* Zn6AuPd2(10-10) surface in P-62m, 12.7 Å film: GGA-PBEsol WF 4.7 eV
* orthorhombic-II HfO2: WC computed largest Eg near the Fermi energy 3.306 eV, computed HOMO-LUMO energy gap ΔEHL 3.306 eV [observed: HfO2 (phase not stated): band gap = 6.0 eV]
* CoO(10-10) surface in P63mc, 9.3 Å film: GGA-PBEsol (remark: not the ground state) surface energy γ 0.4 J/m2
* AlMoTa2N2 in P4/nmm, neutral vacancy on the N sublattice (V_N) (next to 1 Al and 5 Ta), 48-atom cell, from the pure elements: r²SCAN+D3(BJ) (remark: doubtful) formation enthalpy 2.3 eV
* CdTe(010) surface in Pnma, 9.5 Å film: r²SCAN ionisation energy 5.4 eV [observed: CdTe (F-43m): ionisation energy = 5.7 eV]
* CuO in I4/m, Ag atom occupying a Cu lattice site (Ag_Cu), 1 in 16: GGA-PBEsol substitution energy 1.0 eV
* Ag2Zn2Cd6Sr in Amm2: HSE cell volume per atom 22 A^3/atom
* Mg2Pb5Se7 in P-1, neutral Se vacancy (site 1 of 4), 28-atom cell, from the pure elements: r²SCAN+rVV10 formation enthalpy 2.8 eV
* Sc5PtNi4 in P4/mmm, (110) surface, 8.9 Å film: r²SCAN+rVV10 (remark: doubtful) average DOS within approximately ±0.2 eV of the Fermi level 0.650 states/eV per atom
* AlIn2Hf9 in P4/mmm, neutral interstitial H (H_i), 24-atom cell: r²SCAN average DOS within approximately ±0.4 eV of the Fermi level 0.727 states/eV per atom
* V3B2 in P4/mbm, (100) surface, 8.5 Å film: GGA-PBEsol WF 4.2 eV
* ZrHf6CN6 in R3m, neutral vacancy on the N sublattice (V_N) (site 6 of 6), 42-atom cell: HISS average DOS within approximately ±0.4 eV of the Fermi level 0.236 states/eV per atom
* InRhZrMg(110) surface in F-43m, 4.6 Å film: LDA+SOC computed band gap Eg 0.0 eV
* LiHZnCO4 in Pmn21: LDA computed largest Eg near the Fermi energy 3.813 eV, computed HOMO-LUMO energy gap ΔEHL 3.813 eV
* Ir2PdGa3 in P4/mmm, (110) surface, 10.3 Å film: r²SCAN average nearest-neighbour interatomic distance 2.553 Å, vertical distance between the film's topmost and bottommost nuclei 9.207 Å, minimum distance between any two atoms 2.507 Å
* Cs2AgCoI4Cl2 in C2/m: LDA (remark: doubtful: it includes the strain energy of another functional's geometry) E_f -1.1 eV per atom
* Al7Nb5Ta in R3m: GGA-PBEsol E_f -0.3 eV per atom
* SiN2 in Pa-3, (001) surface, 6.7 Å film: non-SCC DFTB (tight binding) surface energy γ -0.2 J/m2
* IrSr3N3(0001) surface in P63/m, 5.2 Å film: GGA-PBEsol surface energy γ 0.7 J/m2
* NiCu3Ca4Si8 in C2/m: HSE cell volume per atom 18 A^3/atom
* Zn2Ga4Se5S3 in Pm: rev-vdW-DF2 average nearest-neighbor distance around Se (CN = 3) 2.512 Å, average nearest-neighbor distance around S (CN = 3) 2.377 Å
* Ni2Ge3O8(100) surface in C2/m, 4.7 Å film: LDA max. atomic spin moment ms 1.523 μ_B
* AlGaPt2Sr2(110) surface in Ibam, 11.4 Å film: r²SCAN+SOC average DOS within approximately ±0.2 eV of the Fermi level 0.583 states/eV per atom
* UFe2CSi in Cmcm: HSE net spin moment 0.4 μB per atom
* GaNiRuV in I-4m2: MACE-MPA-0 (machine-learned potential) E_f -0.3 eV per atom
* ordered TaW0.5Mo0.5 in P4/mmm: PET-MAD-S 1.6 (machine-learned potential) wavenumber of the lowest-lying optical phonon at the Brillouin zone centre (negative if imaginary) 100.5 cm⁻¹
* Ca3BSbO3 in P63/mmc: LDA computed largest Eg near the Fermi energy 2.094 eV, computed HOMO-LUMO energy gap ΔEHL 2.094 eV
* IrSbS in Pca21, (100) surface, 12.1 Å film: GW (G0W0 from r²SCAN) computed lowest direct band-gap energy E_dir 0.951 eV
* Zn2CdMgSe4 in P3m1, In atom occupying a Zn lattice site (In_Zn) (site 1 of 2), 1 in 8: r²SCAN (remark: doubtful: the moment doesn't fit the electron count, so bands are partly filled on this k-mesh) total spin moment per cell 0.667 μ_B, max. atomic spin moment ms 0.168 μ_B
* GaIrGe2(010) surface in Cmcm, 12.8 Å film: GGA-PBEsol average DOS within approximately ±0.2 eV of the Fermi level 0.377 states/eV per atom
* Cr2CO in Cmcm: r²SCAN (remark: doubtful: the cells may be in different spin or electronic states, so their differences needn't come from the stated change) cell volume per atom 10 A^3/atom
* PtNbB in Cmcm, neutral vacancy on the Nb sublattice (V_Nb), 30-atom cell, from the pure elements: SevenNet-l3i5 (machine-learned potential) formation enthalpy 2.5 eV